Simulation summary

## thallium(III) arsenate (Cmcm)
r2SCAN+rVV10 results
K_0: 59 GPa